Formula  Space group  Case  Functional  Remark  Result
Y10FeCd3  P63/mmc  -  PBE  -  highest spin moment of any atom 0.000 μB
NiNa₃O₂  P4₂/mnm, no. 136  spins alternating (001) planes  r2SCAN  -  highest spin moment of any atom 0.799 μB
PuCeBa₂O₆  Fm3̄m, no. 225  -  MGGAC  -  highest spin moment of any atom 3.845 μB
MoNO₅  C2/c, no. 15  at 4 GPa  HSE06  -  highest spin moment of any atom 0.850 μB
C6H8Cl6Cu2N4  P-1  -0.8% biaxial strain in the (001) plane  HSE06+D3(BJ)  not the ground state  highest spin moment of any atom 0.638 μB
TaFeSr₂O₆  P4/mmm, no. 123  +3% biaxial strain in the (001) plane, other dimensions held  N12-SX  -  highest spin moment of any atom 4.145 μB
C₁₂H₁₄MnN₄O₁₄  P1̄, no. 2  -  LDA+U  -  highest spin moment of any atom 3.953 μB
CrVO₂  R3̄m, no. 166  spins parallel  vdW-DF2  -  highest spin moment of any atom 2.329 μB
CsKMoOF5  Imm2  +2% biaxial strain in the (010) plane  r2SCAN  -  highest spin moment of any atom 0.896 μB; energy relative to the unstrained structure 0.141 meV/atom; mean in-plane stress σ∥ (positive = tensile) 0.351 GPa
AuPd₄Fe  Pmmm, no. 47  spins 90° spiral  LDA  -  highest spin moment of any atom 3.054 μB; energy difference E − E(ferromagnetic start) 55.77 meV per Fe atom
Ni₄CaSrF₁₂  C2/m, no. 12  +2% biaxial strain in the (001) plane, other dimensions held  r2SCAN  -  highest spin moment of any atom 1.761 μB; energy relative to the unstrained structure 4.673 meV/atom; mean in-plane stress σ∥ (positive = tensile) 3.374 GPa
ReCaF₆  R3̄m, no. 166  -  TM  -  highest spin moment of any atom 2.474 μB
TiMg₂PN₄  Fmm2, no. 42  -  MS-B86bl  -  highest spin moment of any atom 0.695 μB
FeTlF₆  R3̄, no. 148  -  r2SCAN  -  highest spin moment of any atom 4.266 μB
Ta₂VScO₈  P2, no. 3  -  r2SCAN  -  highest spin moment of any atom 1.828 μB
Li3CuBr6  R3  -  BEEF-vdW  -  highest spin moment of any atom 0.573 μB